Simulation summary

stannite-type Cu2HgSiTe4 by r²SCAN => computed minimum direct band gap 0.315 eV
Al1 Ca1 Ir1 Ti1 in P4/nmm, no. 129, -1.5% (110) biaxial strain by PET-OMat-S (machine-learned potential) => energy difference ΔE with respect to the unstrained lattice 3.756 meV/atom, mean biaxial stress (tension positive) -2.294 GPa
Co4 Ge1 Pt1 Si4 V2 in I4mm, no. 107, pressure: 10 GPa by SOGGA => total magnetic moment per atom 0.17 μB/atom
Al4 In2 N5 Sb1 in P3m1, no. 156 by vdW-DF3-opt2 => near-Fermi-level density of states (DOS, window half-width ≈ 0.4 eV) 0.119 states/eV per atom